First-principles data

| Crystal | Case | Method | Remark | Mean high-frequency relative permittivity |
|---|---|---|---|---|
| monoclinic (P21/c) HfO₂ with Ce on 6.25% of cation sites, the dopants filling adjacent cation planes in turn, normal to the polar phase's b axis | stress-free, Hf30Ce2O64 cell | DFT (LDA) | not checked against measurements | 5.15 |
| Sm-doped tetragonal (P42/nmc) HfO₂ with Sm on 18.8% of cation sites and compensating vacancies on 4.69% of O sites | stress-free, one quasi-random Hf26Sm6O61 cell | r²SCAN+rVV10 | not checked against measurements; the tetragonal cell is distorted, and is tetragonal only on average; the cell is held, and may deform if free; nearer to cubic than to tetragonal | 4.64 |
| polar orthorhombic (Pca21) ZrO2 with Sc on 6.25% of the cation sites and Mo on 3.12% of the cation sites | stress-free, one quasi-random Zr29Sc2MoO64 cell | DFT (LDA) | not checked against measurements | 5.63 |
| monoclinic (P21/c) HfO₂ with Zr on 25% of cation sites, the dopants filling adjacent cation planes in turn, normal to the polar phase's b axis | stress-free, Hf24Zr8O64 cell | DFT-r2SCAN | not checked against measurements | 4.63 |
| Pca21-phase ZrO₂ in which Ce fills adjacent cation planes normal to b in turn, on 12.5% of the cation sites | stress-free, Zr28Ce4O64 cell | DFT (LDA) | not checked against measurements | 5.80 |
| Ce-doped polar orthorhombic Hf₀.₅Zr₀.₅O₂ (Pca2₁) with Ce on 12.5% of cation sites | stress-free, one quasi-random Hf14Zr14Ce4O64 cell | r²SCAN+rVV10 | not checked against measurements | 5.17 |
| charge-compensated Gd/Sc co-doped polar orthorhombic ZrO₂ (Pca2_1) with Gd on 3.12% and Sc on 3.12% of cation sites and vacancies on 1.56% of O sites | stress-free, one quasi-random Zr30GdScO63 cell | DFT-HSE06 | not checked against measurements | 4.62 |
| Si-doped tetragonal ZrO₂ (P42/nmc) with 6.25% of the cation sites substituted | clamped to the polar phase's (001) plane at +1% biaxial strain, in its own lowest orientation, one quasi-random Zr30Si2O64 cell | r²SCAN+rVV10 | not checked against measurements; the tetragonal cell is distorted, and is tetragonal only on average | 4.90 |
| P21/c HfO₂ co-doped with 6.25% La on the cation sublattice and 3.12% F on the anion sublattice | stress-free, one quasi-random Hf30La2O62F2 cell | DFT-HSE06 | not checked against measurements | 4.19 |
| Hf₀.₅Zr₀.₅O₂ (polar orthorhombic Pca2₁) doped with La on 12.5% of the cation sublattice and charge-balanced by vacancies on 3.12% of O sites | stress-free, one quasi-random Hf14Zr14La4O62 cell | DFT-HSE06 | not checked against measurements; the polar phase is strongly distorted | 4.46 |
| Ce-doped tetragonal Hf₀.₅Zr₀.₅O₂ (P42/nmc) with 6.25% of the cation sites substituted | clamped to the polar phase's (111) plane at -1% biaxial strain, in its own lowest orientation, one quasi-random Hf15Zr15Ce2O64 cell | DFT-PBEsol | not checked against measurements | 5.56 |
| Sr-doped tetragonal (P42/nmc) HfO₂ with Sr on 3.12% of cation sites and compensating vacancies on 1.56% of O sites | clamped to the polar phase's (001) plane at -2% biaxial strain, in its own lowest orientation, one quasi-random Hf31SrO63 cell | r²SCAN+rVV10 | not checked against measurements; the tetragonal cell is distorted, and is tetragonal only on average | 4.70 |
| polar Pca2₁ phase of ZrO₂ with 6.25 cat.% La and compensating vacancies on 1.56% of O sites, the La filling adjacent cation planes perpendicular to b in turn | stress-free, Zr30La2O63 cell | DFT (LDA) | not checked against measurements | 5.45 |
| Ti-substituted ZrO₂ (monoclinic, P21/c) with a Ti cation fraction of 6.25% | stress-free, one quasi-random Zr30Ti2O64 cell | r²SCAN+rVV10 | not checked against measurements | 5.00 |
| tetragonal (P42/nmc) HfO2 with Y on 3.12% of the cation sites, Gd on 3.12% of the cation sites and compensating vacancies on 1.56% of the O sites | stress-free, one quasi-random Hf30YGdO63 cell | DFT-HSE06 | not checked against measurements; the tetragonal cell is distorted, and is tetragonal only on average | 4.39 |
| ZrO₂ in the polar orthorhombic (Pca2₁) phase with anion-site N (3.12%) and compensating vacancies on 1.56% of the O sites | stress-free, Zr32O61N2 cell | DFT (LDA) | not checked against measurements | 5.59 |
| B-doped tetragonal (P42/nmc) ZrO₂ with B on 6.25% of cation sites and compensating vacancies on 1.56% of O sites | stress-free, one quasi-random Zr30B2O63 cell | DFT-r2SCAN | not checked against measurements; the tetragonal cell is distorted, and is tetragonal only on average | 4.90 |
| tetragonal (P42/nmc) ZrO2 with La on 6.25% of the cation sites and Nb on 6.25% of the cation sites | clamped to the polar phase's (001) plane at 0% biaxial strain, in its own lowest orientation, one quasi-random Zr28La2Nb2O64 cell | DFT-r2SCAN | not checked against measurements | 5.07 |
| Be-doped tetragonal (P42/nmc) HfO₂ with Be on 6.25% of cation sites and compensating vacancies on 3.12% of O sites | stress-free, one quasi-random Hf30Be2O62 cell | DFT-HSE06 | not checked against measurements; the tetragonal cell is distorted, and is tetragonal only on average | 4.29 |
| P21/c-phase ZrO₂ with 6.25% of cation sites Al, 3.12% of cation sites Ge and 1.56% of O sites vacant to compensate charge | stress-free, one quasi-random Zr29Al2GeO63 cell | DFT-PBEsol | not checked against measurements | 5.15 |
| Mg-doped tetragonal (P42/nmc) Hf₀.₅Zr₀.₅O₂ with Mg on 6.25% of cation sites and compensating vacancies on 3.12% of O sites | clamped to the polar phase's (111) plane at +2% biaxial strain, in its own lowest orientation, one quasi-random Hf15Zr15Mg2O62 cell | r²SCAN+rVV10 | not checked against measurements; the tetragonal cell is distorted, and is tetragonal only on average | 4.76 |
| W:Hf₀.₅Zr₀.₅O₂, monoclinic P21/c, with W on 12.5% and compensating vacancies on 6.25% of the cation sites | stress-free, one quasi-random Zr14Hf12W4O64 cell | r²SCAN+rVV10 | not checked against measurements | 4.85 |
| polar orthorhombic Pca2_1 phase of HfO₂ with 12.5% of its cations replaced by Y clustered on neighbouring sites and 3.12% of its O sites vacant for charge compensation | stress-free, Hf28Y4O62 cell | DFT-PBEsol | not checked against measurements | 4.98 |
| Te-doped tetragonal Hf₀.₅Zr₀.₅O₂ (P42/nmc) with 12.5% of the cation sites substituted | stress-free, one quasi-random Hf14Zr14Te4O64 cell | DFT (LDA) | not checked against measurements; the tetragonal cell is distorted, and is tetragonal only on average; the cell is held, and may deform if free | 5.68 |
| monoclinic P21/c ZrO₂ with 3.12% cation-site Mn doping and 1.56% of O sites vacant for charge compensation | stress-free, one quasi-random Zr31MnO63 cell | DFT-HSE06 | not checked against measurements | 4.48 |
| charge-compensated Al/Y co-doped polar orthorhombic Hf₀.₅Zr₀.₅O₂ (Pca2_1) with Al on 6.25% and Y on 6.25% of cation sites and vacancies on 3.12% of O sites | stress-free, one quasi-random Hf14Zr14Al2Y2O62 cell | DFT-PBEsol | not checked against measurements | 5.14 |
| tetragonal (P42/nmc) HfO2 with Nd on 18.8% of the cation sites and compensating vacancies on 4.69% of the O sites | stress-free, one quasi-random Hf26Nd6O61 cell | DFT (LDA) | not checked against measurements; the tetragonal cell is distorted, and is tetragonal only on average; nearer to cubic than to tetragonal | 5.06 |
| HfO₂ with the monoclinic P21/c structure and dual cation substitution by Sc (3.12%) and Ta (3.12%) | stress-free, one quasi-random Hf30ScTaO64 cell | DFT-r2SCAN | not checked against measurements | 4.58 |
| monoclinic (P21/c) Hf0.5Zr0.5O2 with Al on 6.25% of the cation sites and Ta on 6.25% of the cation sites | stress-free, one quasi-random Hf14Zr14Al2Ta2O64 cell | DFT-HSE06 | not checked against measurements | 4.38 |
| tetragonal (P42/nmc) HfO2 with La on 3.12% of the cation sites, Sc on 3.12% of the cation sites and compensating vacancies on 1.56% of the O sites | stress-free, one quasi-random Hf30LaScO63 cell | DFT-HSE06 | not checked against measurements; the tetragonal cell is distorted, and is tetragonal only on average | 4.41 |
| Ca-doped tetragonal (P42/nmc) HfO₂ with Ca on 3.12% of cation sites and compensating vacancies on 1.56% of O sites | clamped to the polar phase's (111) plane at -3% biaxial strain, in its own lowest orientation, one quasi-random Hf31CaO63 cell | r²SCAN+rVV10 | not checked against measurements; the tetragonal cell is distorted, and is tetragonal only on average | 4.56 |
| Sn-doped tetragonal ZrO₂ (P42/nmc) with 12.5% of the cation sites substituted | stress-free, one quasi-random Zr28Sn4O64 cell | DFT-r2SCAN | not checked against measurements; the tetragonal cell is distorted, and is tetragonal only on average | 4.95 |